First-principles data

crystal, symmetry, system, method, remark, result
Bi2 Ge1 Se2 Te2, Imm2, -, PET-OMAD-S (machine-learned potential), -, formation energy -0.1 eV/atom
Ba₂FeVO₆ (barium iron vanadium oxide), Pmm2, -, PET-OMat-S (machine-learned potential), -, lowest zone-center optical phonon frequency (negative if imaginary) -336.9 1/cm
SnGe3O8, C2/m, +0.5% biaxial strain in the (001) plane, GGA-PBE, -, distance from oxygen to the furthest atom in its first coordination sphere 2.080 Å; out-of-plane strain normal to (001) -0.561 %
Au2 Br3 Cl3 Cs2, Fmm2, "-3.6% biaxial strain in the (100) plane, other dimensions held", GGA-PBE, -, mean in-plane stress (negative in compression) -1.114 GPa
Al6 As2 P1 Sb3, Cm, +1.5% shear strain between [100] and [010], HSE06@PBE, -, calculated VBM–CBM gap 1.0 eV
Al3 N2 P1, Amm2, -, PBE+D3(BJ)+SOC, -, calculated VBM–CBM gap 0.7 eV
intermetallic AgCuNiSn, R3m, at 20 GPa, r²SCAN, -, unit cell dimension a 4.216 Å; c 20.97 Å; crystal density 10.77 g/cm3; mean NN distance 2.486 Å; shortest Sn–neighbor distance in the first coordination shell 2.428 Å; distance from tin to the furthest atom in its first coordination sphere 3.059 Å
alpha-elemental tin, Fd-3m, -0.8% uniaxial strain along [001], GFN1-xTB (tight binding), -, "energy difference ΔE with respect to the unstrained lattice 0.248 meV per atom; uniaxial stress (+ tensile, − compressive) -0.271 GPa"
NaInSe₂ (sodium indium selenide), R-3m, "+2.4% uniaxial strain along [1-100], other dimensions held", HSE06@PBE, -, "calculated direct gap Eg,dir 1.924 eV"
cubic VFeSb, -, on the lattice of NbFeSb, DFT-LDA, -, maximum atom-resolved spin moment 0.000 Bohr magnetons
BaSrHf₂O₆ (barium strontium hafnium oxide), P4/mmm, -1% biaxial strain in the (100) plane, GLLB-SC, -, me* 0.55 m₀
Eu2Re15Ge2, R-3m, -, PBE+U, -, formation energy 0.3 eV/atom
WMoS₄ (tungsten molybdenum sulfide), Pm, -, LAK, doubtful: it includes the strain energy of another functional's geometry, formation energy -0.9 eV/atom
TiMoAl4, Amm2, -, r²SCAN, -, formation energy -0.3 eV/atom
Cd₂MgSe₃ (cadmium magnesium selenide), I-4m2, -, GLLB-SC, -, "calculated direct gap Eg,dir 2.402 eV"
intermetallic Ti₂TaNi₂Al₁₁, P4mm, -, EAM (force field), without LO-TO splitting, highest optical phonon frequency at Γ 305 1/cm